| formula | space group | system | functional | result | experimental value |
|---|---|---|---|---|---|
| Al2ScZn | F-43m | - | vdW-DF3-opt2 | electronic density of states near the Fermi level (within about 0.2 eV) 0.698 states/eV per atom | - |
| rhombohedral Pt<sub>4</sub>SiP | R-3m | - | TM | electronic density of states near the Fermi level (within about 0.2 eV) 0.785 states/eV per atom | - |
| orthorhombic Ca<sub>2</sub>Pt<sub>2</sub>Cd | Immm | - | PBEsol | electronic density of states near the Fermi level (within about 0.2 eV) 0.420 states/eV per atom; orientationally averaged unscreened plasma frequency 5.015 eV; orientation-averaged ρλ product 14.10 10⁻¹⁶ Ω m² | - |
| tetragonal Sr<sub>4</sub>La<sub>2</sub>AlInO<sub>2</sub> | I4/mmm | - | LDA (VWN) | electronic density of states near the Fermi level (within about 0.2 eV) 0.448 states/eV per atom | - |
| AlB2-type tantalum diboride | - | - | SCAN | electronic density of states near the Fermi level (within about 0.2 eV) 0.324 states/eV per atom; average electron speed at the Fermi level 9.224 10⁵ m/s | - |
| CrB-type YGe | Cmcm | - | LDA | electronic density of states near the Fermi level (within about 0.2 eV) 0.493 states/eV per atom; average electron speed at the Fermi level 4.595 10⁵ m/s | - |
| trigonal Sc<sub>3</sub>Zn<sub>2</sub>Ga | P-3m1 | ε<sub>biax</sub> = +1.6% in the (0001) plane, all other strains zero | r²SCAN+rVV10 | electronic density of states near the Fermi level (within about 0.2 eV) 0.685 states/eV per atom | - |
| A15 elemental iron | - | ε<sub>biax</sub> = +2.4% in the (001) plane, all other strains zero | r2SCAN | electronic density of states near the Fermi level (within about 0.2 eV) 0.789 states/eV per atom; spin polarisation near the Fermi level -69.04 %; highest spin magnetic moment among all atomic sites 2.887 Bohr magnetons; elastic strain energy 17.28 meV atom⁻¹; mean in-plane stress (negative in compression) 8.924 GPa | unstrained Fe (fcc, Fm-3m): ordered moment 0.7 μB (for Fe, metastable fcc phase) |